Computed values

BaGa2Si4 (space group Fddd), (031) surface by r2SCAN → work function φ 3.84 eV